Task: estimate the PBE+D3(BJ) result for Au$_{4}$N$_{3}$Br$_{2}$Cl (space group No. 5) (remark: doubtful: it includes the strain energy of another functional's geometry).
Answer: formation energy referenced to the C2 phases of Au$_{4}$N$_{3}$Cl$_{3}$ and Au$_{4}$N$_{3}$Br$_{3}$ 6.862 meV per atom